According to r2SCAN+rVV10, Nb cluster with 5 atoms on Ti(0001) (without surface reaction) (remark: this method missed its lab check; the slab's magnetism may be an artefact) has an energy change on going from the flat-lying to the heaped or upright form of 0.75 eV.
At the r2SCAN+rVV10 level, Sb cluster with 6 atoms on Al(111) (without surface reaction) (remark: this method missed its lab check) shows an energy change on going from the flat-lying to the heaped or upright form of 0.50 eV.
At the r2SCAN+rVV10 level, a 2-atom Pt cluster on the bare TiC(100) surface (without surface reaction) (remark: this method missed its lab check) shows an energy change on going from the flat-lying to the heaped or upright form of 2.48 eV.
At the r2SCAN+rVV10 level, Mo_4/m-WO3(001) (clean surface) (without surface reaction) (remark: this method missed its lab check; an atom lies within the surface; may include a change of the surface itself; the two forms lie at unlike depths, so it's no preference of shape) shows an energy change on going from the flat-lying to the heaped or upright form of 0.35 eV.
At the HSE06+D3(BJ)//r2SCAN+rVV10 level, a 6-atom Zn cluster on α-cristobalite SiO2(101) with 4.9 F per nm² (unreacted with the surface) (remark: the same calculation in r2SCAN+rVV10 missed its lab check; a larger cell may hold a lower, longer shape; the flat form isn't level) shows an energy change on going from the flat-lying to the heaped or upright form of -0.38 eV.
At the r2SCAN+rVV10 level, a cluster of 5 Ti atoms on bare CoSi2(111) ending in Si-Co-Si (without surface reaction) (remark: this method missed its lab check; a larger cell may hold a lower, longer shape; the flat form may be barely stable, or a saddle; the flat form isn't level) shows an energy change on going from the flat-lying to the heaped or upright form of 2.84 eV.
According to GGA-PBEsol, Pt_2/1T-PtSe2 (monolayer) (without surface reaction) (remark: the same calculation in r2SCAN+rVV10 missed its lab check; rests on an intact structure that is metastable against reacting with the surface) has an energy change on going from the flat-lying to the heaped or upright form of 1.34 eV.
At the r2SCAN+rVV10 level, a 5-atom Mn cluster on the bare RuAl(110) surface (without surface reaction) (remark: this method missed its lab check; the slab's magnetism may be an artefact) shows an energy change on going from the flat-lying to the heaped or upright form of 2.00 eV.
At the GGA-PBEsol level, Mn_6 cluster on 1L-MoTe2 (without surface reaction) (remark: the same calculation in r2SCAN+rVV10 missed its lab check; rests on an intact structure that is metastable against reacting with the surface; its magnetic state differs between methods) shows an energy change on going from the flat-lying to the heaped or upright form of -1.46 eV.
At the HSE06+D3(BJ)//r2SCAN+rVV10 level, a 6-atom Re cluster on the bare MgO(100) surface (without surface reaction) (remark: the same calculation in r2SCAN+rVV10 missed its lab check) shows an energy change on going from the flat-lying to the heaped or upright form of -2.26 eV.
According to GGA-PBEsol, a 4-atom Zn cluster on the bare RuO2(110) surface (without surface reaction) (remark: the same calculation in r2SCAN+rVV10 missed its lab check; the slab's magnetism may be an artefact) has an energy change on going from the flat-lying to the heaped or upright form of 1.20 eV.
According to GGA-PBEsol, Rh_6/m-ZrO2(-111) (clean surface) (without surface reaction) (remark: the same calculation in r2SCAN+rVV10 missed its lab check; the program warned about an electronic state) has an energy change on going from the flat-lying to the heaped or upright form of -1.51 eV.